LiAlBiNbO6 (Pm) | CHGNet 0.3.0 (machine-learned potential) (remark: doubtful: it relaxed to a cell whose proportions differ from the given one's by over 8%) | compression modulus 64 GPa
Sr2ZrTaO6 (P4/mmm) | PET-OMat-S (machine-learned potential) | compression modulus 164 GPa
MoSSe (P3m1) | optB88-vdW | compression modulus 47 GPa
Ba2ZrSnO6 (P4/mmm) | MACE-MPA-0 (machine-learned potential) | compression modulus 141 GPa
tungsten diselenide (R3m), on the lattice of WS2 | rev-vdW-DF2 | compression modulus 116 GPa [experiment: unstrained WSe2 (P63/mmc): bulk modulus = 72 GPa]
CsNbSe3 (Pm-3m) | SevenNet-0 (machine-learned potential) | compression modulus 57 GPa
Sn2GeSiO8 (Cmm2) | DFT-PBE | compression modulus 194 GPa
GeS (R3m) | PET-OMAD-S (machine-learned potential) | compression modulus 51 GPa [experiment: GeS (alpha-SnS type, Pnma): bulk modulus = 40.7 GPa]